DFT results

- Si dangling bond with two N and one O back bonds near the Si(001)/Si₄O₅N₂ interface, 4.1 Å into the amorphous Si4O5N2 from interface 1, total charge 0, reaction: Si-H + H′2 → Si-H′ + HH′: r2SCAN+rVV10 (remark: one path at one site in one model; not checked against measurements) relative energy of the initial configuration (zero: neutral passivated defect alone + gaseous H₂) -0.04 eV, transition-state energy relative to the isolated neutral passivated site and gas-phase H₂ 1.88 eV, energy of the final state with respect to the neutral passivated site alone and a free H₂ molecule -1.14 eV
- twofold-coordinated N with a dangling bond (bonded to two Si) near Si₃N₄/GaN interfaces on polar GaN faces, 4.8 Å into the amorphous Si3N4 from interface 2, the N face, (000-1), of GaN against Si3N4, total charge 0, reaction: N-H + H′2 → N-H′ + HH′: r2SCAN+rVV10 (remark: one path at one site in one model; not checked against measurements) relative energy of the initial configuration (zero: neutral passivated defect alone + gaseous H₂) 0.48 eV, energy of the final state with respect to the neutral passivated site alone and a free H₂ molecule 0.48 eV
- O dangling bond (backed by one Si) near the interface of SiO2 on Si0.75Ge0.25(001) strained to Si, 5.3 Å into the amorphous SiO2 from interface 1, total charge 0, reaction: O-H + H′2 → O-H′ + HH′: r2SCAN+rVV10 (remark: one path at one site in one model; the reactants have a lower arrangement; the same calculation in HSE06 missed its lab check) relative energy of the initial configuration (zero: neutral passivated defect alone + gaseous H₂) 0.06 eV
- N3≡Si• dangling bond near the Si₃N₄/Al₀.₂₅Ga₀.₇₅N polar-face interfaces, 5.1 Å into the amorphous Si3N4 from interface 2, the N face, (000-1), of Al0.25Ga0.75N against Si3N4, total charge 0, reaction: Si-H + H′2 → Si-H′ + HH′: HISS (remark: one path at one site in one model; not checked against measurements) relative energy of the initial configuration (zero: neutral passivated defect alone + gaseous H₂) 0.43 eV, transition-state energy relative to the isolated neutral passivated site and gas-phase H₂ 2.97 eV